DFT results

amorphous InGaZnO4, O atom (bonded to 2 In and 2 Zn; 3.60 Å from the defect) at interstitial H (charge -1; as a hydroxyl; nearest metals Ga at 2.7 Å, In at 2.8 Å, In at 2.8 Å, Zn at 2.9 Å and In at 2.9 Å); HSE06 on r²SCAN geometries (remark: such values missed their lab check; a learned potential made the glass; it may ionize in a larger cell; metals trap two of the electrons, and in HSE06 such forms are almost never as stable as charge +1); quadrupole coupling C_Q of ¹⁷O 2.26 MHz